DFT results

Crystal; Space group; System; Theory; Remark; Result
Si₂Cl₆ on an otherwise clean Rh(111) surface; -; coverage 1.01 per nm², reacted: split into 2 × SiCl2 (on Rh) and 2 × Cl (on Rh), 1 Si-Si and 2 Si-Cl bonds opened; r²SCAN+rVV10; "this method missed its lab check; other products may be lower"; reactive adsorption energy from the gas (negative if exothermic) -5.78 eV
amorphous In-Zn mixed oxide with a molar In-to-Zn ratio of 1:1; -; In atom (bonded to 5 O at 2.06 to 2.31 Å), defect-free, quenched sample 4; LAK on r²SCAN geometries; "such values missed their lab check, which had only other elements; a learned potential made the glass"; quadrupole coupling C_Q of ¹¹⁵In 198 MHz
the gas-phase oxidative addition Pt(CH3)2(CO) + HCl → PtH(CH3)2Cl(CO); -; -; ωB97M-V//ωB97X-D3(BJ); "this method missed its lab check on transition metals' reaction enthalpies; a species has a lower, rearranged form"; "reaction enthalpy at 298 K -45.5 kJ/mol; Gibbs energy of reaction at 100 °C and 1 bar 7.4 kJ/mol; Gibbs energy of reaction at 200 °C and 1 bar 21.8 kJ/mol; Gibbs energy of reaction at 300 °C and 1 bar 36.1 kJ/mol; Gibbs energy of reaction at 400 °C and 1 bar 50.3 kJ/mol"
amorphous Al₂O₃ surface at a coverage of 7.2 F atoms per nm²; -; reacted MoF6 (turned into F6MoO (with O from the slab, on Al)), coverage 0.90 per nm²; r²SCAN on r²SCAN+rVV10 geometries; "one small patch, and a learned potential made the glass; the surface is metastable, as it has a lower form; other products may be lower"; shift of the vacuum level by the adsorbate (relative to the adsorbate-free surface) 0.16 eV
gaseous GaH(AsH3); -; name: (arsine)hydridogallium; ωB97X-D3(BJ); -; "Hirshfeld charge on the Ga atom 0.07 e; Hirshfeld charge on the lone H on the central Ga -0.20 e; Hirshfeld charge on the arsine ligand 0.13 e"
vapor-phase conversion of MoO₂F₂ and CH₃ into MoO₂F and CH₃F by an abstraction mechanism; -; -; ωB97X-D3(BJ); -; "reaction entropy at 298 K and 1 bar 21.5 J/(mol K); zero-point contribution to the reaction enthalpy 16.8 kJ/mol"
HfZrO4; P21; Ti on Hf's site, an ordered alloy; HSE06; "less sure for a partly filled d or f shell; the host's gap may be too narrow; this method missed its lab check"; "transition level above valence band (0/-1) 3.72 eV; transition level below conduction band (0/-1) 2.03 eV; transition level above valence band (-1/-2) 5.10 eV; transition level below conduction band (-1/-2) 0.65 eV"
amorphous In2O3; -; "In atom (bonded to 4 O; 3.03 Å from the defect) at interstitial H (charge -1; as H on metal; nearest metals In at 1.7 Å, In at 2.0 Å, In at 3.0 Å, In at 3.1 Å and In at 3.1 Å)"; HSE06 on r²SCAN geometries; "such values missed their lab check, which had only other elements; a learned potential made the glass; usually not the lowest form at this charge; includes a lasting rearrangement of the glass"; quadrupole coupling C_Q of ¹¹⁵In -168 MHz